## Ga2Al3P5 in R3m, at 1 GPa
DFT (LDA) results
atomic volume: 20 Å^3/atom

## HfSiC2 in P3m1, no. 156, uniaxial [0001] strain of -0.5%
DFT (r2SCAN) results
atomic volume: 13 Å^3/atom

## SnSTe in F-43m, no. 216
mBEEF results
atomic volume: 29 Å^3/atom

## ZrAg4 in I4/m
DFT (PBEsol) results
atomic volume: 17 Å^3/atom